* AgCuMgSnTe4 [I-4]: r2SCAN+rVV10 E_form -0.35 eV per atom
* RuGa15Si8Te8 [C2]: r2SCAN+rVV10 (remark: the magnetic order is undecided) largest site-resolved magnetic moment 0.48 μ_B, saturation magnetisation μ_0M_s 0.01 T, abs(P(EF)) 90 %, FM stabilisation energy against the most favourable competing order 3 meV per magnetic atom
* AuVP2Se6 [P1]: r2SCAN+rVV10 E_form -0.31 eV per atom
* Ag2HgSiTe2Se2 [C2], Li in an interstitial position (Li_i): the study of a defect (r2SCAN+rVV10, against HSE06's band edges) formation energy of the defect with the Fermi level at mid-gap, under growth conditions that favour it 0.42 eV, interstitial formation energy at mid-gap (elemental reference) -1.49 eV
* BaCdAsF [P4/nmm]: a search for surface states (r2SCAN) theoretical intrusion of empty surface bands into the bulk gap 0.00 eV, theoretical extension of filled surface states into the gap from the valence band edge 0.16 eV, theoretical energy range of the band gap covered by surface states 0.16 eV
* Ti4C3N [Pm-3m], (100) slab: DFT (r2SCAN) (remark: on the Ti2CN side of (100), N next to Ti, H to C) r2SCAN dissociative adsorption energy of NH3 (adjacent fragments) 0.08 eV
* ScHf3Si4 [Pm]: a learned potential, on slabs that it relaxed and DFT didn't area-weighted surface energy of the Wulff shape (MLIP-relaxed slabs, no DFT relaxation) 1.94 J/m^2, relative area of the predominant {hkl} family on the equilibrium crystal shape (ECS), from MLIP-optimized slabs without DFT reoptimization 32.5 %, equilibrium morphology flatness from MLFF-optimised slabs without DFT re-optimisation 1.09, elongation of the Wulff polyhedron based on surface slabs relaxed by a machine-learned force field instead of DFT 1.07, sphericity of the equilibrium crystal shape from slabs relaxed with a machine-learning potential rather than DFT 0.93
* Nb36IrSi23 [Pmm2]: DFT (r2SCAN) compression modulus 205 GPa
* NiB12S11O54 [P1]: hybrid DFT (HSE06) theoretical energy gap 2.35 eV
* In2SnS4 [C2/m]: DFT (r2SCAN) net magnetization 0.00 μ_B/atom
* Cd11Zn4TaTe16 [Cm]: r2SCAN+rVV10 modulus of rigidity 14 GPa, elastic modulus 38 GPa
* Zn3Te2Se [Imm2]: DFT (r2SCAN) cell volume per atom 26.5 Å^3/atom